Relaxed structures from a DFT study of these cases:
- a 2-atom Ag cluster on hydroxylated monoclinic HfO2(-111), with 2.3 terminal OH and 2.3 bridging OH per nm²
- a single Ag adatom on hydroxylated monoclinic HfO2(-111), with 2.3 terminal OH and 2.3 bridging OH per nm²
- a 3-atom Ag cluster on hydroxylated monoclinic HfO2(-111), with 2.3 terminal OH and 2.3 bridging OH per nm²
- a 4-atom Ag cluster on hydroxylated monoclinic HfO2(-111), with 2.3 terminal OH and 2.3 bridging OH per nm²
- a 5-atom Ag cluster on hydroxylated monoclinic HfO2(-111), with 2.3 terminal OH and 2.3 bridging OH per nm²
- a 6-atom Ag cluster on hydroxylated monoclinic HfO2(-111), with 2.3 terminal OH and 2.3 bridging OH per nm²

They can include metastable forms and reference structures, such as a clean host or a free molecule. Learned potentials proposed many of the starting structures, and made any amorphous part.

A slab (Ag4H12Hf36O78), relaxed in rev-vdW-DF2 with the first 45 atoms held:
130
Lattice="11.8704 0 0 -4.9449 11.0328 0 0 0 29.8" pbc="T T F"
H 5.752 0.768 2.002
H 0.146 4.445 2.002
H 6.412 8.123 2.002
O 6.536 0.736 2.554
O 0.931 4.414 2.554
O 7.197 8.091 2.554
H 7.313 2.318 2.788
H 1.708 5.995 2.788
H -3.897 9.673 2.788
O 7.826 3.063 3.194
O 2.221 6.74 3.194
O -3.384 10.418 3.194
O 10.59 0.437 3.717
O 4.985 4.115 3.717
O -0.62 7.792 3.717
O 4.18 0.523 3.891
O -1.425 4.201 3.891
O 4.84 7.878 3.891
O 1.743 1.993 4.308
Hf 9.5 2.306 4.263
O 8.008 5.67 4.308
Hf 3.895 5.984 4.263
O 2.403 9.348 4.308
Hf -1.71 9.662 4.263
Hf 6.26 0.164 4.484
O 8.253 0.694 4.527
Hf 3.756 2.563 4.467
Hf 0.655 3.842 4.484
O 2.648 4.372 4.527
Hf -1.849 6.241 4.467
Hf 6.92 7.519 4.484
O -2.957 8.05 4.527
Hf 4.416 9.918 4.467
Hf 0.508 0.409 4.787
Hf 6.773 4.087 4.787
Hf 1.168 7.764 4.787
O 5.818 2.115 5.187
O 0.212 5.793 5.187
O 6.478 9.47 5.187
O -0.556 2.245 5.378
O 5.71 5.923 5.378
O 0.105 9.6 5.378
O 8.502 3.201 5.728
O 2.897 6.879 5.728
O -2.708 10.556 5.728
O 3.698 2.768 6.443
O -1.906 6.458 6.448
O 4.357 10.13 6.454
O 6.628 0.15 6.811
O 1.014 3.831 6.799
O 7.274 7.512 6.815
O 0.2 0.293 6.955
O 6.471 3.98 6.965
O 0.865 7.647 6.958
Hf 5.499 1.973 7.3
Hf -0.113 5.656 7.309
Hf 6.142 9.338 7.322
O 4.221 0.408 7.611
Hf -0.27 2.279 7.564
O -1.391 4.094 7.604
Hf 5.994 5.969 7.619
O 4.873 7.764 7.629
Hf 0.397 9.634 7.562
O 9.623 1.681 7.716
O 4.022 5.343 7.714
O -1.582 9.029 7.705
Hf 8.502 3.503 7.766
Hf 2.907 7.155 7.778
Hf -2.703 10.843 7.764
Hf 8.373 0.109 8.043
Hf 2.75 3.782 8.011
Hf -2.853 7.468 8.019
O 1.766 1.784 8.371
O 8.031 5.487 8.384
O 2.425 9.136 8.386
O 7.227 1.956 8.556
O 1.623 5.617 8.559
O -3.98 9.304 8.558
O 4.545 2.955 8.872
O -1.058 6.652 8.891
O 5.208 10.323 8.911
O -0.266 2.595 9.592
O 0.379 9.919 9.609
O 5.984 6.255 9.668
O 8.808 3.556 9.939
O -2.377 10.879 9.949
O 3.218 7.173 9.972
O 8.006 -0.001 10.145
O 2.414 3.638 10.112
O -3.172 7.349 10.143
Hf 1.472 1.692 10.538
Hf 2.124 9.009 10.523
Hf 7.717 5.375 10.552
Hf 7.616 1.96 10.825
Hf 4.495 3.187 10.833
Hf -3.599 9.291 10.84
O 5.626 1.378 10.903
O 0.018 5.075 10.859
Hf 2.021 5.589 10.864
Hf -1.105 6.876 10.862
Hf 5.159 10.579 10.923
O 0.259 0.106 10.978
O 6.505 3.769 11.019
O 6.292 8.745 10.961
Hf -1.257 3.485 11.085
O 0.906 7.432 11.051
Hf -0.597 10.815 11.097
Hf 4.964 7.168 11.252
O 9.664 1.598 11.378
O 4.085 5.155 11.386
O -1.524 8.915 11.467
O 3.9 9.042 11.51
O 3.252 1.651 11.644
O -2.342 5.344 11.634
O 0.383 2.66 12.151
O 6.723 6.331 12.199
O 1.079 10.009 12.181
H 0.911 3.418 12.564
H 1.646 10.667 12.636
H 7.219 6.985 12.736
O 1.788 4.789 12.812
O 7.52 1.663 12.905
O -3.716 8.968 12.912
H 2.6 4.41 13.197
H -2.833 8.905 13.315
H 6.744 1.939 13.419
Ag 3.167 6.705 13.682
Ag 6.62 10.346 13.833
Ag 9.293 0.575 13.859
Ag 4.419 8.89 14.233

A slab (Ag4H12Hf36O78), relaxed in PBEsol with the first 45 atoms held:
130
Lattice="11.8704 0 0 -4.9449 11.0328 0 0 0 29.8" pbc="T T F"
H 5.752 0.768 2.002
H 0.146 4.445 2.002
H 6.412 8.123 2.002
O 6.536 0.736 2.554
O 0.931 4.414 2.554
O 7.197 8.091 2.554
H 7.313 2.318 2.788
H 1.708 5.995 2.788
H -3.897 9.673 2.788
O 7.826 3.063 3.194
O 2.221 6.74 3.194
O -3.384 10.418 3.194
O 10.59 0.437 3.717
O 4.985 4.115 3.717
O -0.62 7.792 3.717
O 4.18 0.523 3.891
O -1.425 4.201 3.891
O 4.84 7.878 3.891
O 1.743 1.993 4.308
Hf 9.5 2.306 4.263
O 8.008 5.67 4.308
Hf 3.895 5.984 4.263
O 2.403 9.348 4.308
Hf -1.71 9.662 4.263
Hf 6.26 0.164 4.484
O 8.253 0.694 4.527
Hf 3.756 2.563 4.467
Hf 0.655 3.842 4.484
O 2.648 4.372 4.527
Hf -1.849 6.241 4.467
Hf 6.92 7.519 4.484
O -2.957 8.05 4.527
Hf 4.416 9.918 4.467
Hf 0.508 0.409 4.787
Hf 6.773 4.087 4.787
Hf 1.168 7.764 4.787
O 5.818 2.115 5.187
O 0.212 5.793 5.187
O 6.478 9.47 5.187
O -0.556 2.245 5.378
O 5.71 5.923 5.378
O 0.105 9.6 5.378
O 8.502 3.201 5.728
O 2.897 6.879 5.728
O -2.708 10.556 5.728
O 3.704 2.774 6.433
O -1.899 6.46 6.428
O 4.364 10.142 6.434
O 6.616 0.161 6.803
O 1.013 3.823 6.791
O 7.277 7.516 6.78
O 0.205 0.299 6.937
O 6.471 3.975 6.94
O 0.87 7.664 6.942
Hf 5.489 1.975 7.292
Hf -0.11 5.653 7.284
Hf 6.151 9.332 7.284
Hf -0.271 2.282 7.549
Hf 6.001 5.965 7.538
O 4.217 0.41 7.589
O -1.385 4.091 7.579
O 4.875 7.77 7.568
Hf 0.394 9.651 7.585
O 9.621 1.684 7.691
Hf 8.51 3.501 7.741
O 4.032 5.354 7.712
Hf 2.902 7.175 7.746
O -1.575 9.045 7.709
Hf -2.699 10.852 7.763
Hf 8.361 0.122 8.001
Hf 2.76 3.792 7.989
Hf -2.846 7.487 7.975
O 8.04 5.481 8.327
O 2.429 9.157 8.348
O 1.747 1.789 8.363
O 7.232 1.961 8.535
O 1.632 5.631 8.498
O -3.975 9.313 8.513
O -1.056 6.668 8.828
O 5.201 10.332 8.847
O 4.523 2.922 8.857
O 6.028 6.324 9.546
O -0.301 2.563 9.583
O 0.42 9.986 9.624
O 8.843 3.549 9.893
O 3.208 7.216 9.906
O -2.385 10.882 9.953
O 8.03 0.001 10.104
O 2.418 3.675 10.066
O -3.174 7.342 10.058
Hf 1.436 1.683 10.504
Hf 7.766 5.392 10.465
Hf 2.144 9.034 10.49
O 6.465 3.847 10.737
Hf 7.641 2.001 10.762
Hf 4.476 3.248 10.819
O -0.005 5.063 10.761
Hf 1.988 5.607 10.785
Hf -1.102 6.888 10.785
O 6.284 8.749 10.799
Hf -3.595 9.281 10.807
Hf 5.156 10.55 10.807
O 0.248 0.085 11.01
O 5.67 1.448 11.046
Hf 5.016 7.16 11.025
O 0.917 7.433 10.991
Hf -1.265 3.479 11.077
Hf -0.611 10.872 11.164
O 9.664 1.509 11.376
O 4.066 5.272 11.359
O -1.531 8.887 11.372
O 3.237 1.705 11.501
O -2.33 5.37 11.552
O 3.935 9.003 11.564
O 0.416 2.726 12.101
O 6.678 6.335 12.114
O 1.164 10.001 12.08
H 0.963 3.514 12.467
H 7.225 7.12 12.496
O 7.85 2.842 12.671
O 1.743 4.918 12.698
O 8 8.527 12.706
H 1.082 9.684 12.993
H 2.584 4.766 13.181
H -3.039 8.448 13.209
H 8.417 2.351 13.289
Ag 6.077 4.001 13.385
Ag 4.422 1.854 13.837
Ag -1.433 10.451 13.93
Ag 4.081 4.204 15.011

A slab (Ag4H12Hf36O78), relaxed in rev-vdW-DF2 with the first 45 atoms held:
130
Lattice="11.8704 0 0 -4.9449 11.0328 0 0 0 29.8" pbc="T T F"
H 5.752 0.768 2.002
H 0.146 4.445 2.002
H 6.412 8.123 2.002
O 6.536 0.736 2.554
O 0.931 4.414 2.554
O 7.197 8.091 2.554
H 7.313 2.318 2.788
H 1.708 5.995 2.788
H -3.897 9.673 2.788
O 7.826 3.063 3.194
O 2.221 6.74 3.194
O -3.384 10.418 3.194
O 10.59 0.437 3.717
O 4.985 4.115 3.717
O -0.62 7.792 3.717
O 4.18 0.523 3.891
O -1.425 4.201 3.891
O 4.84 7.878 3.891
O 1.743 1.993 4.308
Hf 9.5 2.306 4.263
O 8.008 5.67 4.308
Hf 3.895 5.984 4.263
O 2.403 9.348 4.308
Hf -1.71 9.662 4.263
Hf 6.26 0.164 4.484
O 8.253 0.694 4.527
Hf 3.756 2.563 4.467
Hf 0.655 3.842 4.484
O 2.648 4.372 4.527
Hf -1.849 6.241 4.467
Hf 6.92 7.519 4.484
O -2.957 8.05 4.527
Hf 4.416 9.918 4.467
Hf 0.508 0.409 4.787
Hf 6.773 4.087 4.787
Hf 1.168 7.764 4.787
O 5.818 2.115 5.187
O 0.212 5.793 5.187
O 6.478 9.47 5.187
O -0.556 2.245 5.378
O 5.71 5.923 5.378
O 0.105 9.6 5.378
O 8.502 3.201 5.728
O 2.897 6.879 5.728
O -2.708 10.556 5.728
O 3.698 2.77 6.449
O -1.906 6.456 6.443
O 4.358 10.136 6.449
O 6.62 0.159 6.818
O 1.015 3.819 6.807
O 7.281 7.513 6.796
O 0.203 0.297 6.956
O 6.466 3.969 6.96
O 0.866 7.66 6.961
Hf 5.489 1.976 7.314
Hf -0.11 5.656 7.306
Hf 6.152 9.335 7.306
O 4.216 0.408 7.615
Hf -0.272 2.277 7.58
O -1.386 4.088 7.613
Hf 6 5.961 7.564
O 4.874 7.767 7.599
Hf 0.394 9.647 7.613
O 9.618 1.675 7.703
O 4.029 5.343 7.725
O -1.575 9.036 7.724
Hf 8.508 3.492 7.759
Hf 2.899 7.167 7.765
Hf -2.701 10.845 7.781
Hf 8.359 0.11 8.031
Hf 2.754 3.781 8.022
Hf -2.848 7.477 8.007
O 1.751 1.783 8.397
O 8.043 5.474 8.36
O 2.429 9.15 8.379
O 1.626 5.626 8.534
O -3.978 9.308 8.546
O 7.227 1.953 8.576
O 4.522 2.914 8.9
O -1.052 6.667 8.872
O 5.207 10.331 8.889
O -0.307 2.54 9.631
O 6.016 6.297 9.588
O 0.41 9.973 9.669
O 8.85 3.539 9.932
O 3.212 7.205 9.943
O -2.379 10.874 9.996
O 2.411 3.665 10.121
O -3.179 7.332 10.11
O 3.081 11.021 10.151
Hf 7.768 5.377 10.508
Hf 2.144 9.029 10.538
Hf 1.444 1.67 10.553
Hf 7.636 1.988 10.823
O 6.465 3.834 10.792
O -0.009 5.044 10.801
Hf -1.104 6.878 10.844
O 6.282 8.727 10.83
Hf 4.476 3.233 10.873
Hf 1.984 5.597 10.855
Hf -3.596 9.269 10.874
Hf 5.157 10.539 10.863
O 0.914 7.43 11.045
O 0.249 0.075 11.074
O 5.666 1.43 11.097
Hf -1.272 3.463 11.139
Hf 5.008 7.145 11.081
Hf -0.613 10.855 11.236
O 9.665 1.495 11.442
O 4.065 5.253 11.432
O -1.529 8.878 11.439
O 3.231 1.693 11.59
O -2.338 5.355 11.63
O 3.932 8.987 11.64
O 0.41 2.698 12.183
O 6.674 6.307 12.185
O 1.182 9.999 12.155
H 0.943 3.458 12.577
H 7.208 7.069 12.59
O 7.831 2.812 12.751
O 1.725 4.991 12.794
O 7.981 8.573 12.794
H 1.125 9.63 13.052
H 2.543 4.88 13.318
H -3.09 8.533 13.348
H 8.395 2.324 13.374
Ag 6.097 4.064 13.529
Ag 4.412 1.912 14.03
Ag -1.383 10.452 14.085
Ag 4.1 4.321 15.21

A slab (Ag5H12Hf36O78, net moment 1 μB), relaxed in r2SCAN+rVV10 with the first 45 atoms held:
131
Lattice="11.8704 0 0 -4.9449 11.0328 0 0 0 29.8" pbc="T T F"
H 5.752 0.768 2.002
H 0.146 4.445 2.002
H 6.412 8.123 2.002
O 6.536 0.736 2.554
O 0.931 4.414 2.554
O 7.197 8.091 2.554
H 7.313 2.318 2.788
H 1.708 5.995 2.788
H -3.897 9.673 2.788
O 7.826 3.063 3.194
O 2.221 6.74 3.194
O -3.384 10.418 3.194
O 10.59 0.437 3.717
O 4.985 4.115 3.717
O -0.62 7.792 3.717
O 4.18 0.523 3.891
O -1.425 4.201 3.891
O 4.84 7.878 3.891
O 1.743 1.993 4.308
Hf 9.5 2.306 4.263
O 8.008 5.67 4.308
Hf 3.895 5.984 4.263
O 2.403 9.348 4.308
Hf -1.71 9.662 4.263
Hf 6.26 0.164 4.484
O 8.253 0.694 4.527
Hf 3.756 2.563 4.467
Hf 0.655 3.842 4.484
O 2.648 4.372 4.527
Hf -1.849 6.241 4.467
Hf 6.92 7.519 4.484
O -2.957 8.05 4.527
Hf 4.416 9.918 4.467
Hf 0.508 0.409 4.787
Hf 6.773 4.087 4.787
Hf 1.168 7.764 4.787
O 5.818 2.115 5.187
O 0.212 5.793 5.187
O 6.478 9.47 5.187
O -0.556 2.245 5.378
O 5.71 5.923 5.378
O 0.105 9.6 5.378
O 8.502 3.201 5.728
O 2.897 6.879 5.728
O -2.708 10.556 5.728
O 3.7 2.782 6.439
O -1.898 6.453 6.431
O 4.369 10.143 6.431
O 6.609 0.162 6.793
O 1.02 3.832 6.796
O 7.276 7.502 6.784
O 0.208 0.3 6.944
O 6.469 3.977 6.943
O 0.864 7.654 6.95
Hf 5.482 1.989 7.305
Hf -0.102 5.654 7.289
Hf 6.152 9.336 7.292
Hf -0.267 2.288 7.541
Hf 5.991 5.959 7.55
O 4.215 0.41 7.594
O -1.381 4.089 7.57
O 4.88 7.774 7.582
Hf 0.387 9.646 7.57
O 9.633 1.685 7.7
Hf 8.517 3.498 7.749
O 4.019 5.364 7.702
Hf 2.907 7.182 7.744
O -1.582 9.02 7.706
Hf -2.691 10.841 7.755
Hf 8.359 0.124 7.979
Hf 2.767 3.792 8.02
Hf -2.853 7.454 7.98
O 8.031 5.467 8.348
O 2.436 9.171 8.328
O 1.76 1.791 8.355
O 7.237 1.96 8.518
O 1.63 5.637 8.527
O -3.979 9.295 8.51
O 5.204 10.343 8.849
O 4.532 2.969 8.868
O -1.085 6.593 8.856
O -0.254 2.643 9.576
O 6.023 6.298 9.566
O 0.399 9.953 9.593
O 8.836 3.532 9.917
O 3.22 7.246 9.896
O -2.405 10.851 9.917
O 8.051 0.008 10.086
O 2.402 3.679 10.126
O -3.183 7.333 10.082
Hf 1.476 1.683 10.478
Hf 7.732 5.372 10.5
Hf 2.14 9.064 10.471
O 5.628 1.384 10.844
Hf 7.601 1.949 10.789
Hf 2.024 5.678 10.788
Hf -1.108 6.891 10.802
O 0.874 7.493 10.821
O 6.271 8.768 10.786
Hf -3.606 9.279 10.772
Hf 5.158 10.577 10.809
Hf 4.494 3.208 10.871
O 6.527 3.781 10.938
O 0.243 0.093 10.981
O 0.058 5.101 10.997
Hf 5.003 7.179 11.046
Hf -1.255 3.484 11.062
Hf -0.614 10.834 11.13
O 4.114 5.245 11.245
O 9.655 1.591 11.437
O -1.545 8.878 11.379
O 3.246 1.633 11.458
O -2.352 5.338 11.567
O 3.938 9.045 11.556
O 0.399 2.647 12.104
O 6.661 6.377 12.114
O 1.158 10.003 12.099
H 7.175 7.104 12.539
H 1.648 10.701 12.572
O 7.34 1.533 12.822
O 2.317 6.127 12.78
O -3.846 8.704 12.772
H 0.431 2.115 12.921
H -2.983 8.511 13.159
H 8.151 1.53 13.34
H 1.642 6.579 13.294
Ag 3.701 4.426 13.618
Ag 5.374 2.345 13.752
Ag -3.552 10.854 13.849
Ag -0.852 10.764 14.116
Ag 2.745 2.051 14.328

A slab (Ag5H12Hf36O78, net moment 1 μB), relaxed in r2SCAN+rVV10 with the first 45 atoms held:
131
Lattice="11.8704 0 0 -4.9449 11.0328 0 0 0 29.8" pbc="T T F"
H 5.752 0.768 2.002
H 0.146 4.445 2.002
H 6.412 8.123 2.002
O 6.536 0.736 2.554
O 0.931 4.414 2.554
O 7.197 8.091 2.554
H 7.313 2.318 2.788
H 1.708 5.995 2.788
H -3.897 9.673 2.788
O 7.826 3.063 3.194
O 2.221 6.74 3.194
O -3.384 10.418 3.194
O 10.59 0.437 3.717
O 4.985 4.115 3.717
O -0.62 7.792 3.717
O 4.18 0.523 3.891
O -1.425 4.201 3.891
O 4.84 7.878 3.891
O 1.743 1.993 4.308
Hf 9.5 2.306 4.263
O 8.008 5.67 4.308
Hf 3.895 5.984 4.263
O 2.403 9.348 4.308
Hf -1.71 9.662 4.263
Hf 6.26 0.164 4.484
O 8.253 0.694 4.527
Hf 3.756 2.563 4.467
Hf 0.655 3.842 4.484
O 2.648 4.372 4.527
Hf -1.849 6.241 4.467
Hf 6.92 7.519 4.484
O -2.957 8.05 4.527
Hf 4.416 9.918 4.467
Hf 0.508 0.409 4.787
Hf 6.773 4.087 4.787
Hf 1.168 7.764 4.787
O 5.818 2.115 5.187
O 0.212 5.793 5.187
O 6.478 9.47 5.187
O -0.556 2.245 5.378
O 5.71 5.923 5.378
O 0.105 9.6 5.378
O 8.502 3.201 5.728
O 2.897 6.879 5.728
O -2.708 10.556 5.728
O 3.709 2.79 6.431
O -1.906 6.461 6.438
O 4.368 10.132 6.431
O 6.619 0.146 6.785
O 1.006 3.84 6.792
O 7.289 7.509 6.798
O 0.204 0.3 6.95
O 6.472 3.979 6.942
O 0.863 7.656 6.942
Hf 5.492 1.978 7.291
Hf -0.124 5.663 7.304
Hf 6.163 9.329 7.288
Hf 6 5.965 7.54
O 4.218 0.418 7.572
Hf -0.27 2.291 7.571
O -1.392 4.087 7.589
O 4.882 7.766 7.562
Hf 0.388 9.637 7.551
O 9.631 1.664 7.709
O 4.032 5.363 7.7
Hf 2.909 7.177 7.748
O -1.584 9.042 7.702
Hf -2.699 10.862 7.743
Hf 8.517 3.485 7.755
Hf 8.358 0.102 7.981
Hf 2.756 3.805 7.978
Hf -2.836 7.474 8.02
O 1.779 1.817 8.326
O 8.028 5.466 8.357
O 2.428 9.144 8.35
O 7.23 1.942 8.51
O 1.631 5.639 8.516
O -3.976 9.316 8.528
O 4.547 2.986 8.848
O -1.072 6.643 8.867
O 5.182 10.264 8.858
O -0.259 2.601 9.593
O 6.014 6.332 9.573
O 0.421 9.989 9.565
O 8.81 3.493 9.919
O 3.237 7.207 9.915
O -2.376 10.925 9.891
O 2.447 3.689 10.084
O -3.203 7.359 10.125
O 3.084 11.015 10.081
Hf 1.484 1.707 10.469
Hf 7.744 5.361 10.476
Hf 2.13 9.05 10.499
O 0.216 0.139 10.811
O 5.617 1.415 10.798
Hf 7.611 1.923 10.777
Hf 4.5 3.22 10.807
O 0.032 5.059 10.849
Hf 2.005 5.628 10.791
Hf -3.572 9.358 10.784
Hf 5.162 10.568 10.803
Hf -1.105 6.882 10.867
O 0.925 7.461 10.934
O 6.509 3.775 10.975
O 6.336 8.78 11.024
Hf -0.601 10.857 11.05
Hf -1.271 3.479 11.13
Hf 5.015 7.164 11.062
O -1.48 8.918 11.227
O 9.674 1.518 11.379
O 4.059 5.267 11.437
O -2.356 5.312 11.452
O 3.279 1.693 11.555
O 3.914 9.017 11.564
O 0.504 2.641 12.099
O 6.664 6.32 12.108
O 1.06 10.051 12.112
H 1.574 10.779 12.537
H 0.995 3.337 12.572
O 7.367 1.336 12.773
O 1.743 5.218 12.823
O -3.241 9.865 12.761
H 6.643 5.724 12.881
H 8.228 1.141 13.164
H 2.552 5.214 13.344
H -3.901 10.347 13.268
Ag -1.887 8.123 13.601
Ag -0.228 6.029 13.747
Ag 7.68 3.498 13.819
Ag -1.495 3.44 14.103
Ag 9.004 5.75 14.289

A slab (Ag5H12Hf36O78, net moment 1 μB), relaxed in r2SCAN+rVV10 with the first 45 atoms held:
131
Lattice="11.8704 0 0 -4.9449 11.0328 0 0 0 29.8" pbc="T T F"
H 5.752 0.768 2.002
H 0.146 4.445 2.002
H 6.412 8.123 2.002
O 6.536 0.736 2.554
O 0.931 4.414 2.554
O 7.197 8.091 2.554
H 7.313 2.318 2.788
H 1.708 5.995 2.788
H -3.897 9.673 2.788
O 7.826 3.063 3.194
O 2.221 6.74 3.194
O -3.384 10.418 3.194
O 10.59 0.437 3.717
O 4.985 4.115 3.717
O -0.62 7.792 3.717
O 4.18 0.523 3.891
O -1.425 4.201 3.891
O 4.84 7.878 3.891
O 1.743 1.993 4.308
Hf 9.5 2.306 4.263
O 8.008 5.67 4.308
Hf 3.895 5.984 4.263
O 2.403 9.348 4.308
Hf -1.71 9.662 4.263
Hf 6.26 0.164 4.484
O 8.253 0.694 4.527
Hf 3.756 2.563 4.467
Hf 0.655 3.842 4.484
O 2.648 4.372 4.527
Hf -1.849 6.241 4.467
Hf 6.92 7.519 4.484
O -2.957 8.05 4.527
Hf 4.416 9.918 4.467
Hf 0.508 0.409 4.787
Hf 6.773 4.087 4.787
Hf 1.168 7.764 4.787
O 5.818 2.115 5.187
O 0.212 5.793 5.187
O 6.478 9.47 5.187
O -0.556 2.245 5.378
O 5.71 5.923 5.378
O 0.105 9.6 5.378
O 8.502 3.201 5.728
O 2.897 6.879 5.728
O -2.708 10.556 5.728
O 3.713 2.804 6.425
O -1.902 6.466 6.434
O 4.378 10.148 6.439
O 6.63 0.15 6.791
O 1.007 3.848 6.783
O 7.296 7.526 6.811
O 6.467 3.977 6.943
O 0.201 0.297 6.954
O 0.861 7.663 6.95
Hf 5.499 1.978 7.283
Hf -0.114 5.659 7.29
Hf 6.159 9.338 7.293
O 4.215 0.418 7.512
Hf 5.997 5.972 7.545
O 4.88 7.77 7.529
Hf -0.275 2.299 7.567
O -1.396 4.079 7.553
Hf 0.382 9.651 7.585
O 9.637 1.657 7.732
O 4.04 5.368 7.723
Hf 2.909 7.19 7.748
O -1.584 9.035 7.725
Hf -2.688 10.881 7.729
Hf 8.517 3.48 7.76
Hf 8.356 0.102 7.999
Hf 2.755 3.814 7.971
Hf -2.832 7.46 8.016
O 1.764 1.838 8.297
O 8.017 5.455 8.345
O 2.429 9.159 8.35
O 7.224 1.941 8.524
O 1.634 5.649 8.505
O -3.964 9.33 8.567
O 4.524 2.938 8.839
O -1.105 6.553 8.862
O 5.183 10.231 8.89
O -0.242 2.669 9.6
O 6.027 6.392 9.58
O 0.432 10.074 9.586
O -2.324 10.993 9.828
O 8.846 3.49 9.918
O 3.279 7.236 9.898
O 2.439 3.72 10.075
O -3.227 7.342 10.109
O 3.091 11.031 10.105
Hf 1.51 1.738 10.437
Hf 7.75 5.357 10.461
Hf 2.129 9.072 10.482
O 0.255 0.134 10.749
O 0.89 7.486 10.702
Hf -3.526 9.384 10.7
Hf 7.621 1.935 10.793
Hf 4.51 3.237 10.784
Hf 2.051 5.695 10.773
Hf -1.091 6.872 10.835
Hf 5.19 10.58 10.835
O 6.513 3.779 10.867
O 5.614 1.413 10.957
O 0.105 5.068 11.044
O -1.468 8.869 11.036
Hf 5.037 7.179 11.099
Hf -0.68 10.871 11.135
Hf -1.25 3.483 11.162
O 6.421 8.805 11.2
O 9.69 1.518 11.378
O 4.107 5.236 11.367
O -2.348 5.304 11.449
O 3.948 9.026 11.538
O 3.255 1.763 11.564
O 0.459 2.52 12.098
O 6.665 6.235 12.132
O 1.028 9.966 12.143
O -2.581 10.374 12.481
H 1.58 10.559 12.673
H 0.866 2.986 12.843
O 2.145 6.308 12.752
H 7.226 6.71 12.766
H 1.914 0.061 12.941
O 7.493 1.659 12.857
H 6.625 1.849 13.224
H 2.783 5.845 13.303
Ag -1.997 8.283 13.545
Ag 9.071 3.048 13.758
Ag 0.123 6.608 13.759
Ag -2.413 5.716 14.05
Ag -0.451 4.002 14.636

A slab (Ag5H12Hf36O78, net moment 1 μB), relaxed in r2SCAN+rVV10 with the first 45 atoms held:
131
Lattice="11.8704 0 0 -4.9449 11.0328 0 0 0 29.8" pbc="T T F"
H 5.752 0.768 2.002
H 0.146 4.445 2.002
H 6.412 8.123 2.002
O 6.536 0.736 2.554
O 0.931 4.414 2.554
O 7.197 8.091 2.554
H 7.313 2.318 2.788
H 1.708 5.995 2.788
H -3.897 9.673 2.788
O 7.826 3.063 3.194
O 2.221 6.74 3.194
O -3.384 10.418 3.194
O 10.59 0.437 3.717
O 4.985 4.115 3.717
O -0.62 7.792 3.717
O 4.18 0.523 3.891
O -1.425 4.201 3.891
O 4.84 7.878 3.891
O 1.743 1.993 4.308
Hf 9.5 2.306 4.263
O 8.008 5.67 4.308
Hf 3.895 5.984 4.263
O 2.403 9.348 4.308
Hf -1.71 9.662 4.263
Hf 6.26 0.164 4.484
O 8.253 0.694 4.527
Hf 3.756 2.563 4.467
Hf 0.655 3.842 4.484
O 2.648 4.372 4.527
Hf -1.849 6.241 4.467
Hf 6.92 7.519 4.484
O -2.957 8.05 4.527
Hf 4.416 9.918 4.467
Hf 0.508 0.409 4.787
Hf 6.773 4.087 4.787
Hf 1.168 7.764 4.787
O 5.818 2.115 5.187
O 0.212 5.793 5.187
O 6.478 9.47 5.187
O -0.556 2.245 5.378
O 5.71 5.923 5.378
O 0.105 9.6 5.378
O 8.502 3.201 5.728
O 2.897 6.879 5.728
O -2.708 10.556 5.728
O 3.705 2.773 6.428
O -1.9 6.462 6.433
O 4.362 10.139 6.438
O 6.628 0.151 6.794
O 1.012 3.828 6.783
O 7.273 7.514 6.796
O 0.203 0.299 6.94
O 6.47 3.982 6.947
O 0.865 7.653 6.943
Hf 5.504 1.972 7.285
Hf -0.115 5.656 7.293
Hf 6.142 9.342 7.306
Hf -0.272 2.28 7.544
Hf 0.396 9.641 7.538
O 4.223 0.41 7.569
O -1.388 4.096 7.58
Hf 5.994 5.968 7.575
O 4.875 7.766 7.59
O 9.627 1.688 7.703
Hf 8.507 3.507 7.748
O 4.023 5.346 7.7
O -1.575 9.036 7.7
Hf -2.694 10.853 7.747
Hf 2.912 7.165 7.754
Hf 8.376 0.12 8.017
Hf 2.754 3.782 7.975
Hf -2.851 7.477 7.984
O 1.77 1.788 8.342
O 8.034 5.491 8.346
O 2.424 9.146 8.351
O 7.233 1.962 8.518
O 1.625 5.62 8.517
O -3.972 9.314 8.519
O 4.53 2.933 8.842
O -1.063 6.655 8.855
O 5.202 10.326 8.871
O -0.241 2.625 9.558
O 5.995 6.281 9.603
O 0.407 9.989 9.571
O 8.817 3.566 9.906
O 3.211 7.177 9.913
O -2.366 10.887 9.915
O 8.016 0.011 10.113
O 2.422 3.653 10.069
O -3.169 7.36 10.092
Hf 1.477 1.698 10.494
Hf 7.73 5.388 10.495
Hf 2.133 9.033 10.473
Hf 7.628 1.984 10.794
Hf 4.502 3.208 10.788
O 0.018 5.091 10.824
Hf 2.015 5.6 10.772
Hf -1.106 6.892 10.814
Hf -3.596 9.303 10.78
O 0.267 0.112 10.921
O 5.651 1.413 10.937
O 6.489 3.806 10.872
O 6.299 8.747 10.878
Hf 5.163 10.581 10.875
Hf -1.254 3.497 11.036
O 0.907 7.441 10.965
Hf 4.98 7.167 11.137
Hf -0.587 10.836 11.056
O 9.706 1.591 11.276
O 4.076 5.186 11.35
O -1.536 8.931 11.411
O 3.912 9.014 11.439
O 3.256 1.667 11.572
O -2.339 5.362 11.564
O 0.395 2.678 12.1
O 6.706 6.34 12.128
O 1.077 10.007 12.082
H 0.911 3.412 12.521
H 7.203 7.009 12.629
O 7.733 2.146 12.845
O 1.812 4.886 12.758
O -3.773 8.945 12.833
H 1.13 9.545 12.945
H 2.66 4.557 13.079
H -2.926 8.904 13.289
H 6.961 2.39 13.361
Ag 9.206 0.629 13.689
Ag 2.476 6.927 13.656
Ag 6.361 10.095 13.688
Ag 3.959 9.034 14.107
Ag 1.498 8.894 15.182
